Calculated properties

Compound  Case  Functional  Remark  Reaction energy (from the separated reactants to the product) [eV]
dimer-reconstructed Si(100)-(2×1) surface with each dimer atom capped by one H  etch step (*Ge)2(*SiH)SiH + H(g) → (*Ge)(*SiH)SiH2 + *Ge• (H• breaking the Si-Ge back bond, from the Si side; Ge in place of two of the site's Si neighbours), 1.18 nm² cell  r2SCAN+rVV10  not checked against measurements  -1.16